Computed values

1. monoclinic yttrium gallium germanide (Y₃Ga₄Ge₂) (C2/m, monoclinic): r²SCAN bulk elastic modulus 78 GPa
2. tetragonal intermetallic Ta₄Nb₄Au (I4/mmm, tetragonal): r²SCAN bulk elastic modulus 196 GPa